At the DFT-LDA level, polar orthorhombic (Pca21) HfO2 ((111) film at -3% biaxial strain, lowest unconstrained path found for polarization reversal in 32 formula units) (remark: not checked against measurements; the path passes a structure below both polar states) shows a polarization reversal barrier of 20.7 meV per formula unit.

At the DFT (r2SCAN) level, HfO2:Ba (Pca2₁, 3.12% cation-site substitution, 1.56% of O sites vacant for charge balance) (+1% biaxially strained (001) film, disorder represented by a single Hf31BaO63 SQS, concerted polarization flip, polar and spacer layers exchanging roles) (remark: not checked against measurements) shows a polarization reversal barrier of 29.9 meV per formula unit, an energy of the switched state referenced to the as-built state, dopants staying on the same sites of 21.8 meV per formula unit and a Ps = ΔP/2 along the c axis of 43.4 μC/cm2.

According to r2SCAN+rVV10, polar orthorhombic (Pca21) ZrO2 with In on 12.5% of the cation sites and Nb on 12.5% of the cation sites (stress-free, one quasi-random Zr24In4Nb4O64 cell, uniform polarization reversal through the tetragonal structure) (remark: not checked against measurements) has a polarization reversal barrier of 35.9 meV per formula unit, an energy of the switched state referenced to the as-built state, dopants staying on the same sites of 0.0 meV per formula unit and a Ps = ΔP/2 along the c axis of 52.9 μC/cm2.

At the r2SCAN+rVV10 level, polar orthorhombic (Pca21) HfO2 with Al on 3.12% of the cation sites and Nb on 3.12% of the cation sites (stress-free, one quasi-random Hf30AlNbO64 cell, uniform polarization reversal with oxygen crossing the cation planes, through Pbcm) (remark: not checked against measurements) shows a polarization reversal barrier of 159.9 meV per formula unit, an energy of the switched state referenced to the as-built state, dopants staying on the same sites of -1.8 meV per formula unit and a Ps = ΔP/2 along the c axis of 70.7 μC/cm2.

According to r2SCAN+rVV10, the ferroelectric orthorhombic phase of ZrO2 with 12.5% Ge on cation sites, the dopants in a cluster of adjacent sites (Zr28Ge4O64 cell relaxed to zero stress, spatially uniform P reversal passing through the tetragonal configuration) (remark: not checked against measurements) has a polarization reversal barrier of 24.5 meV per formula unit, an energy of the switched state referenced to the as-built state, dopants staying on the same sites of -0.1 meV per formula unit and a Ps = ΔP/2 along the c axis of 36.8 μC/cm2.

According to r2SCAN+rVV10, ZrO2:Ca (Pca2₁, 3.12% cation-site substitution, 1.56% of O sites vacant for charge balance) (-2% biaxially strained (111) film, disorder represented by a single Zr31CaO63 SQS, concerted polarization flip, polar and spacer layers exchanging roles) (remark: not checked against measurements) has a polarization reversal barrier of 39.7 meV per formula unit, an energy of the switched state referenced to the as-built state, dopants staying on the same sites of 28.3 meV per formula unit, a Ps = ΔP/2 along the c axis of 52.0 μC/cm2 and an out-of-plane spontaneous polarisation of 31.0 μC/cm2.

According to DFT (r2SCAN), polar orthorhombic (Pca21) Hf0.5Zr0.5O2 ((111) film at +2% biaxial strain, one quasi-random Hf16Zr16O64 cell, uniform polarization reversal with the polar and spacer layers swapping roles) (remark: not checked against measurements; another path to the same state is lower) has a polarization reversal barrier of 47.2 meV per formula unit.

According to DFT (r2SCAN), polar orthorhombic (Pca21) Hf0.5Zr0.5O2 with Ce on 6.25% of the cation sites ((111) film at -2% biaxial strain, one quasi-random Hf15Zr15Ce2O64 cell, lowest unconstrained path found for polarization reversal in 32 formula units) (remark: not checked against measurements) has a polarization reversal barrier of 22.5 meV per formula unit.

According to r2SCAN+rVV10, Pca2₁ HfO2 with 6.25% Ti on the cation sites (film orientation (111), biaxial strain +1%, one Hf30Ti2O64 SQS, switching path: uniform, via tetragonal) (remark: not checked against measurements; the tetragonal structure is distorted) has a polarization reversal barrier of 75.8 meV per formula unit, an energy of the switched state referenced to the as-built state, dopants staying on the same sites of 3.9 meV per formula unit, a Ps = ΔP/2 along the c axis of 50.9 μC/cm2 and an out-of-plane spontaneous polarisation of 29.4 μC/cm2.

At the DFT-LDA level, polar orthorhombic (Pca21) Hf0.5Zr0.5O2 with Al on 6.25% of the cation sites, Si on 3.12% of the cation sites and compensating vacancies on 1.56% of the O sites (stress-free, one quasi-random Zr15Hf14Al2SiO63 cell, uniform polarization reversal with the polar and spacer layers swapping roles) (remark: not checked against measurements; the polar phase is strongly distorted) shows a polarization reversal barrier of 28.0 meV per formula unit, an energy of the switched state referenced to the as-built state, dopants staying on the same sites of 22.9 meV per formula unit and a Ps = ΔP/2 along the c axis of 37.2 μC/cm2.

At the HSE06 on r2SCAN+rVV10 geometries level, Sr-doped wurtzite ZnO with Sr on 8.33% of cation sites (zero stress, single Zn44Sr4O48 SQS, lowest-energy unconstrained switching path found, 48 f.u. reversed) (remark: not checked against measurements) shows a polarization reversal barrier of 44.6 meV per formula unit.

At the DFT (PBEsol) level, polar orthorhombic (Pca21) Hf0.5Zr0.5O2 with Nb on 6.25% of the cation sites and N on 3.12% of the anion sites (zero external stress, single Hf15Zr15Nb2O62N2 SQS cell, concerted ferroelectric switching via tetragonal geometry) (remark: not checked against measurements) shows a polarization reversal barrier of 51.4 meV per formula unit, an energy of the switched state referenced to the as-built state, dopants staying on the same sites of -2.3 meV per formula unit and a Ps = ΔP/2 along the c axis of 54.0 μC/cm2.

According to DFT (r2SCAN), Gd-doped wurtzite Ga0.75Sc0.25N with Gd on 16.7% of cation sites (0 GPa, one Ga28Sc12Gd8N48 quasirandom supercell, spatially uniform +P to −P switching through P6_3/mmc) (remark: not checked against measurements) has a polarization reversal barrier of 190.2 meV per formula unit and an energy of the switched state referenced to the as-built state, dopants staying on the same sites of -4.7 meV per formula unit.

According to DFT (r2SCAN), Sc,Nb-codoped polar orthorhombic ZrO2 (Pca2₁) with 6.25% Sc and 6.25% Nb on the cation sites (zero stress, single Zr28Sc2Nb2O64 SQS, lowest-energy unconstrained switching path found, 32 f.u. reversed) (remark: not checked against measurements; its saddle is one of uniform reversal) has a polarization reversal barrier of 36.8 meV per formula unit.

At the DFT (r2SCAN) level, Lu-doped wurtzite Ga0.75Sc0.25N with Lu on 16.7% of cation sites (zero stress, single Ga28Sc12Lu8N48 SQS, lowest-energy unconstrained switching path found, 48 f.u. reversed) (remark: not checked against measurements) shows a polarization reversal barrier of 65.6 meV per formula unit.

According to DFT (r2SCAN), La–Al co-doped polar o-phase ZrO2 (Pca2_1) with La on 3.12% and Al on 3.12% of cation sites, compensated by vacancies on 1.56% of O sites (zero stress, single Zr30LaAlO63 SQS, homogeneous polarization switching via Pbcm, O ions crossing the cation planes) (remark: not checked against measurements) has a polarization reversal barrier of 132.2 meV per formula unit, an energy of the switched state referenced to the as-built state, dopants staying on the same sites of -0.8 meV per formula unit and a Ps = ΔP/2 along the c axis of 68.1 μC/cm2.